{"formula": "a-InGaZnO4 obtained at a quenching rate of 270 K ps⁻¹", "case": "Zn atom (neighbours O at 1.88, 1.95 and 2.05 Å; H at 1.75 Å; nearest metal Zn at 2.62 Å; 1.75 Å from the defect) at an O vacancy holding two H (charge 0; as two H on metals; the missing O was bonded to 1 In, 1 Ga and 2 Zn; nearest metals Ga at 1.8 Å, Zn at 2.0 Å, In at 2.2 Å, Zn at 2.3 Å and In at 3.6 Å)", "xc": "r²SCAN", "remark": "such values missed their lab check; a learned potential made the glass", "quadrupole coupling C_Q of ⁶⁷Zn [MHz]": 22.7, "field-gradient asymmetry η": 0.80}
{"formula": "amorphous In-Ga-Zn oxide (In:Ga:Zn = 1:1:4)", "case": "Zn atom (bonded to 4 O; 3.40 Å from the defect) at interstitial H (charge -1; as H on metal; nearest metals Zn at 1.7 Å, In at 2.0 Å, Zn at 2.4 Å, Zn at 3.1 Å and Ga at 3.3 Å)", "xc": "HSE06 on r²SCAN geometries", "remark": "such values missed their lab check; a learned potential made the glass; usually not the lowest form at this charge", "quadrupole coupling C_Q of ⁶⁷Zn [MHz]": 33.6}
{"formula": "non-crystalline In–Ga–Zn oxide with [In]:[Ga]:[Zn] = 1:3:6", "case": "Zn atom (bonded to 4 O at 1.97 to 2.17 Å), pristine, quenched model 2", "xc": "r²SCAN with semicore states", "remark": "such values missed their lab check; a learned potential made the glass", "quadrupole coupling C_Q of ⁶⁷Zn [MHz]": -25.6}
{"formula": "non-crystalline In–Ga–Zn oxide with [In]:[Ga]:[Zn] = 1:3:2", "case": "Zn atom (bonded to 4 O; 2.92 Å from the defect) at interstitial H (charge -1; as a hydroxyl; nearest metals Ga at 2.3 Å, Zn at 2.6 Å, Ga at 2.7 Å, Zn at 2.9 Å and Zn at 3.3 Å)", "xc": "r²SCAN", "remark": "such values missed their lab check; a learned potential made the glass; metals trap two of the electrons, and in HSE06 such forms are almost never as stable as charge +1", "quadrupole coupling C_Q of ⁶⁷Zn [MHz]": 16.3, "field-gradient asymmetry η": 0.38}
{"formula": "non-crystalline In–Ga–Zn oxide with [In]:[Ga]:[Zn] = 5:1:3", "case": "Zn atom (bonded to 4 O; 3.64 Å from the defect) at an O vacancy holding one H (charge -1; as H on metal; the missing O was bonded to 3 In and 1 Zn; nearest metals In at 1.9 Å, Zn at 2.3 Å, In at 2.3 Å, In at 2.5 Å and In at 3.7 Å)", "xc": "HSE06 on r²SCAN geometries", "remark": "such values missed their lab check; a learned potential made the glass; it may ionize in a larger cell; metals trap two of the electrons, and in HSE06 such forms are almost never as stable as charge +1", "quadrupole coupling C_Q of ⁶⁷Zn [MHz]": 21.5}
{"formula": "non-crystalline In–Ga–Zn oxide with [In]:[Ga]:[Zn] = 2:1:2", "case": "Zn atom (bonded to 4 O; to 5 O without the defect; 2.46 Å from the defect) at interstitial H (charge -1; as a hydroxyl; nearest metals Zn at 2.5 Å, In at 2.6 Å, Ga at 2.6 Å, Zn at 2.6 Å and Zn at 2.7 Å)", "xc": "LAK on r²SCAN geometries", "remark": "such values missed their lab check; a learned potential made the glass; it may ionize in a larger cell; metals trap two of the electrons, and in HSE06 such forms are almost never as stable as charge +1; the sign means little, as η is near 1", "quadrupole coupling C_Q of ⁶⁷Zn [MHz]": 22.3}
{"formula": "amorphous Ga-Zn mixed oxide with a molar Ga-to-Zn ratio of 1:5", "case": "Zn atom (bonded to 4 O; 3.70 Å from the defect) at interstitial H (charge -1; as a hydroxyl; nearest metals Zn at 2.3 Å, Zn at 2.4 Å, Ga at 2.5 Å, Zn at 2.5 Å and Zn at 2.6 Å)", "xc": "HSE06 on r²SCAN geometries", "remark": "such values missed their lab check; a learned potential made the glass; it may ionize in a larger cell; metals trap two of the electrons, and in HSE06 such forms are almost never as stable as charge +1; includes a lasting rearrangement of the glass", "quadrupole coupling C_Q of ⁶⁷Zn [MHz]": -30.0}
{"formula": "amorphous In-Ga-Zn oxide (In:Ga:Zn = 2:1:1)", "case": "Zn atom (bonded to 5 O at 1.98 to 2.22 Å), defect-free, quenched sample 1", "xc": "r²SCAN with semicore states", "remark": "such values missed their lab check; a learned potential made the glass", "quadrupole coupling C_Q of ⁶⁷Zn [MHz]": 19.1}